## Au4ZrMg3 (Im-3m)
PET-OMat-S (machine-learned potential) results
longitudinal wave speed c_L in a polycrystal: 3.364 km/s
polycrystalline shear wave velocity: 1.540 km/s
Debye temperature from elastic constants: 194.2 K

## RhLiNa2H6 (Fm-3m)
DFT (LDA) results
longitudinal wave speed c_L in a polycrystal: 5.622 km/s
polycrystalline shear wave velocity: 3.487 km/s
Debye temperature from elastic constants: 552.9 K

## TlLiC (F-43m)
PET-OMat-S+D3(BJ) (machine-learned potential) results
longitudinal wave speed c_L in a polycrystal: 4.364 km/s
polycrystalline shear wave velocity: 2.619 km/s
Debye temperature from elastic constants: 358.3 K

## Mg3AsCl3 (Pm-3m)
PET-OMAD-S (machine-learned potential) results
longitudinal wave speed c_L in a polycrystal: 5.943 km/s
polycrystalline shear wave velocity: 3.506 km/s
Debye temperature from elastic constants: 421.0 K